Simulation summary

Cd2STe (space group R3m, no. 160), R3m order with 12% unlike pairs / hybrid DFT (HSE06) / energy difference ΔE with respect to the R3m arrangement having 25% dissimilar-atom pairs: -1.767 meV/atom
Mg2Hg2ZnTe5 (space group R3m), R3m order with 12% unlike pairs / hybrid DFT (HSE06) (remark: doubtful: it includes the strain energy of another functional's geometry) / energy difference ΔE with respect to the R3m arrangement having 25% dissimilar-atom pairs: 1.678 meV/atom
Zn2SeTe (space group R3m, no. 160), R3m order with 50% unlike pairs / hybrid DFT (HSE06) / energy difference ΔE with respect to the R3m arrangement having 25% dissimilar-atom pairs: 1.722 meV/atom
Hg2SSe (space group R3m, no. 160), R3m order with 38% unlike pairs / SOGGA (remark: doubtful: it includes the strain energy of another functional's geometry) / energy difference ΔE with respect to the R3m arrangement having 25% dissimilar-atom pairs: 0.033 meV/atom